## MgInAlSe₄ (I4̄)
r²SCAN results
formation energy: -1.05 eV/atom

## SrGeTe₂ (P4/mmm)
optB88-vdW results
remark: doubtful: it includes the strain energy of another functional's geometry
formation energy: -0.87 eV/atom

## CuAg₅Sn₂ (Pm)
LDA results
remark: doubtful: it includes the strain energy of another functional's geometry
formation energy: 0.04 eV/atom

## Pt7Si (Fm-3m)
LDA results
remark: doubtful: it includes the strain energy of another functional's geometry
formation energy: -0.18 eV/atom

## BaIn4As2 (C2/m)
HSE results
remark: doubtful: it includes the strain energy of another functional's geometry
formation energy: -0.34 eV/atom

## W₃S₂Te₄ (P3m1)
LDA results
remark: doubtful: it includes the strain energy of another functional's geometry
formation energy: -0.33 eV/atom

## Ca₂LiIn₃Al₄ (P4̄m2)
MACE-MPA-0 (machine-learned potential) results
formation energy: -0.18 eV/atom

## CaTiPb₂O₆ (F4̄3m)
r²SCAN results
formation energy: -2.15 eV/atom

## Ba5Cr2V3O14 (P1)
PBE+U results
formation energy: -2.76 eV/atom

## TaSi2 (Pnma)
LAK results
remark: doubtful: it includes the strain energy of another functional's geometry
formation energy: -0.28 eV/atom
measured: TaSi2 (P6222): formation enthalpy -117 kJ/mol (298 K)

## NbSn₃Se₇Te (P3m1)
HSE06+D3(BJ) results
remark: doubtful: it includes the strain energy of another functional's geometry
formation energy: -0.28 eV/atom

## Fe₅PtPdNi₃ (Amm2)
r²SCAN results
formation energy: -0.15 eV/atom

## GaAlN₂ (Pmm2)
PET-OMAD-S (machine-learned potential) results
formation energy: -1.04 eV/atom

## HfVCo₂B₆ (C2/m)
r2SCAN+rVV10 results
remark: doubtful: it includes the strain energy of another functional's geometry
formation energy: -0.62 eV/atom

## Ag2Co5Cu (Cmmm)
PET-OMat-S (machine-learned potential) results
formation energy: 0.35 eV/atom

## BaRh3Ge2 (P6/mmm)
HSE results
remark: doubtful: it includes the strain energy of another functional's geometry
formation energy: -0.87 eV/atom

## Y₂HgAl (P4/mmm)
PET-OMat-S (machine-learned potential) results
formation energy: -0.48 eV/atom

## CaNi₂GeSi (P4/nmm)
GGA-PBEsol results
formation energy: -0.62 eV/atom

## TaSnSi₆C₄Ge₄ (Amm2)
GGA-PBEsol results
formation energy: 0.31 eV/atom

## Hf₂Ru₃Ni₄ (C2/m)
r²SCAN results
remark: doubtful: it includes the strain energy of another functional's geometry
formation energy: -0.26 eV/atom

## NaAg₂AlF₆ (Fm3̄m)
r²SCAN results
formation energy: -2.65 eV/atom

## Hf₂TiSiC₄ (P3m1), ordered P3m1 structure with 10% unlike-atom pairs
GGA-PBEsol results
formation energy: -0.17 eV/atom

## Rh₃Ni₇ (C2/m)
mBEEF results
remark: doubtful: it includes the strain energy of another functional's geometry
formation energy: 0.02 eV/atom

## SbAsTe3 (C2/m)
rVV10 results
formation energy: -0.04 eV/atom